DFT-HSE06 run on Ga vacancy near the interface of Al2O3 on In0.5Ga0.5As(001) with As surface termination, 8.3 Å into the In0.5Ga0.5As from interface 1, the upper As-terminated (001) face of In0.5Ga0.5As against Al2O3, at a site bonded to 4 As (remark: one site in one model; the defect moves or rebonds away from this site) finished: total spin magnetic moment (q = +1) = 0.00 Bohr magnetons, closest As–As distance across the vacancy at charge +1 = 2.48 Å
DFT-HSE06 run on hafnium substituting for molybdenum next to one hydrogen adatom in free-standing monolayer 2H-MoSe2 (remark: the same atoms are lower as another defect; the spin is unsure; such sites, shapes and spins missed their lab check) finished: total spin magnetization for charge state +1 = 2 Bohr magnetons
DFT-HSE06 run on oxygen vacancy with incorporated nitrogen near the interface between amorphous HfO2 and the amorphous In2O3 beneath it, 2.0 Å into the amorphous HfO2 from interface 1 (remark: one site in one model) finished: total spin magnetic moment (q = +1) = 0.00 Bohr magnetons, shortest interatomic distance from the N atom to a bonded neighbour, O, charge state +1 = 1.461 Å, atomic charge of N in the intrinsic atomic orbital basis, charge state +1 = -0.56 e
DFT-HSE06 run on C on O's site with added H near the interface of amorphous HfO2 on amorphous InGaZnO4, 6.7 Å into the amorphous InGaZnO4 from interface 1 (remark: one site in one model) finished: total spin magnetic moment (q = -1) = 0.00 Bohr magnetons
DFT-HSE06 run on Pt at the Si site with added H near the SiO2/Si(001) interface, interface structure 3, 3.4 Å into the Si from interface 1 (remark: one site in one model) finished: total spin magnetic moment (q = +1) = 0.00 Bohr magnetons
DFT-HSE06 run on a Ge vacancy near the interface of SiO2 on relaxed Si0.25Ge0.75(001), 6.1 Å into the Si0.25Ge0.75 from interface 2, at a site bonded to 3 Ge + 1 Si (remark: one site in one model) finished: total spin magnetic moment (q = 0) = 0.00 Bohr magnetons, minimum Si-Ge distance across the vacancy (q = 0) = 3.04 Å
DFT-HSE06 run on oxygen vacancy near the a-La2O3/a-SiO2 interface, 4.0 Å into the amorphous La2O3 from interface 2, at a site bonded to 4 La (remark: one site in one model) finished: total spin magnetic moment (q = -2) = 2 Bohr magnetons, closest La–La distance across the vacancy at charge -2 = 3.75 Å, largest Hirshfeld atomic magnetic moment, on La, in charge state -2 = 0.36 Bohr magnetons
DFT-HSE06 run on interstitial H near the interface of HfO2 on Si(001), 0.5 Å into the Si from interface 2, the lower (001) face of Si against HfO2, bonded to 1 O at charge +1, bonded to 2 Hf at charge -1 (remark: one site in one model; its depth differs with its charge) finished: total spin magnetic moment (q = +1) = 0.00 Bohr magnetons, shortest interatomic distance from the H atom to a bonded neighbour, O, charge state +1 = 0.961 Å, atomic charge of H in the intrinsic atomic orbital basis, charge state +1 = 0.40 e
RPBE-D3(0) on r²SCAN+rVV10 geometries run on one fluorine atom on free-standing monolayer hexagonal BN with a 21.8° tilt boundary made of pentagons and heptagons, with B–B bonds, the relaxed defect's two sides differ, and one is called the upper, where it lands from below finished: total magnetization = 1 Bohr magnetons
DFT-HSE06 run on N replacing O near the interface of SiO2 on the polar GaN surfaces, 2.3 Å into the amorphous SiO2 from interface 1, the Ga face, (0001), of GaN against SiO2, at a site bonded to 2 Si (remark: one site in one model) finished: total spin magnetic moment (q = 0) = 1 Bohr magnetons, shortest interatomic distance from the N atom to a bonded neighbour, Si, charge state 0 = 1.730 Å, atomic charge of N in the intrinsic atomic orbital basis, charge state 0 = -0.81 e, largest Hirshfeld atomic magnetic moment, on N, in charge state 0 = 0.76 Bohr magnetons
DFT-HSE06 run on near-interface O vacancy in GeO2/Ge(001), 0.9 Å into the amorphous GeO2 from interface 2, at a site bonded to 2 Ge (remark: one site in one model) finished: total spin magnetic moment (q = -1) = 1 Bohr magnetons, closest Ge–Ge distance across the vacancy at charge -1 = 4.18 Å, largest Hirshfeld atomic magnetic moment, on Ge, in charge state -1 = 0.45 Bohr magnetons
DFT-r2SCAN run on single Rh atom inserted into the a-Si:H network at 10 at.% H, charge -1, mean over cells' lowest sites (remark: a learned potential made the glass) finished: total magnetisation = 0.0 Bohr magnetons
DFT-HSE06 run on Si on C's site near the interface of nitrided SiO2 on the polar faces of 4H-SiC, 5.8 Å into the 4H-SiC from interface 2, the C face, (000-1), of 4H-SiC against nitrided SiO2, at a site bonded to 4 Si (remark: one site in one model) finished: total spin magnetic moment (q = +2) = 0.00 Bohr magnetons, nearest-neighbor distance of the Si atom, to Si, charge state +2 = 2.159 Å, atomic charge of Si in the intrinsic atomic orbital basis, charge state +2 = 0.00 e
DFT-HSE06 run on an O vacancy with added NH near the interface of amorphous HfO2 on amorphous SiO2, 0.3 Å into the amorphous HfO2 from interface 1 (remark: one site in one model) finished: total spin magnetic moment (q = +2) = 0.00 Bohr magnetons
DFT-HSE06 run on interstitial O near the interface of HfO2 on GaN(0001), 3.5 Å into the amorphous HfO2 from interface 1, the Ga face, (0001), of GaN against HfO2, bonded to 3 Hf + 1 O at charge 0, bonded to 4 Hf at charge -2 (remark: one site in one model) finished: total spin magnetic moment (q = -1) = 1 Bohr magnetons, shortest interatomic distance from the O atom to a bonded neighbour, Hf, charge state -1 = 2.162 Å, atomic charge of O in the intrinsic atomic orbital basis, charge state -1 = -0.63 e, largest Hirshfeld atomic magnetic moment, on O, in charge state -1 = 0.46 Bohr magnetons
DFT-HSE06 run on C replacing O, plus added H, near the interface of an amorphous HfO2 layer on amorphous InGaZn4O7, 0.2 Å into the amorphous HfO2 from interface 1 (remark: one site in one model; the passivant doesn't stay bonded at the defect) finished: total spin magnetic moment (q = +4) = 1 Bohr magnetons, largest Hirshfeld atomic magnetic moment, on C, in charge state +4 = 0.44 Bohr magnetons